## B at the Σ19 (116)[1-10] symmetric tilt grain boundary in bcc W, 1.62 solute atoms per nm²
r2SCAN results
remark: this method missed its lab check
segregation energy from its most stable site in bulk W (negative if bound) (most stable site): -4.09 eV